First-principles data

We ran hybrid DFT (HSE06) on hexagonal BaPb2Cl6 (P-62m) and found that its calculated smallest valence-to-conduction band separation at the same k-point is 4.35 eV. We ran hybrid DFT (HSE06) on hexagonal Rb3La(O2)3 (P-62m) and found that its calculated smallest valence-to-conduction band separation at the same k-point is 3.64 eV, its ρ is 3.54 g/cc and its E_hull (compound itself excluded from the hull) is 221 meV/atom. When rhombohedral CsLaCd3Te5 (R3m) is calculated with hybrid DFT (HSE06), the calculated smallest valence-to-conduction band separation at the same k-point is 1.86 eV. We ran hybrid DFT (HSE06) on orthorhombic RbNaPtAs2 (Pbcm) and found that its calculated smallest valence-to-conduction band separation at the same k-point is 1.80 eV. We ran hybrid DFT (HSE06) on tetragonal CuB2AsS2 (I-4m2) and found that its calculated smallest valence-to-conduction band separation at the same k-point is 1.06 eV. We ran DFT (r2SCAN) on half-Heusler YAuSn (F-43m) and found that its calculated smallest valence-to-conduction band separation at the same k-point is 1.10 eV. When trigonal NaYbLuF6 (P3) is calculated with hybrid DFT (HSE06), the calculated smallest valence-to-conduction band separation at the same k-point is 2.71 eV. We ran hybrid DFT (HSE06) on monoclinic Zr2SbSe5I (C2/m) and found that its calculated smallest valence-to-conduction band separation at the same k-point is 1.09 eV. When PbBiO2F (P-1) is calculated with hybrid DFT (HSE06), the calculated smallest valence-to-conduction band separation at the same k-point is 3.19 eV. We ran hybrid DFT (HSE06) on Ra3Ba2Zr3O11 (P4/mmm) and found that its calculated smallest valence-to-conduction band separation at the same k-point is 4.72 eV. When Li5GaO4 (Pmmn) is calculated with hybrid DFT (HSE06), the calculated smallest valence-to-conduction band separation at the same k-point is 5.77 eV. We ran r2SCANh on ilmenite CdSnO3 (R-3) and found that its calculated smallest valence-to-conduction band separation at the same k-point is 2.79 eV, its ρ is 7.20 g/cc and its E_hull (compound itself excluded from the hull) is 0 meV/atom. Measurements on it find a band gap of 3.07 eV (ilmenite). Measurements on CdSnO3 (perovskite type, Pnma) find a density of 7.615 g/cm³ (X-ray cell volume).